DFT results

compound & symmetry & system & functional & result \\
\hline
SnSi$_{6}$C & P$\bar{4}$2m, no. 111 & biaxially strained by -1.2% in the (001) plane & PBEsol & volume 18.3 Å³/atom \\
Cd2Zn2Se3Te & Pm & - & HSE06 & calculated band gap 1.64 eV \\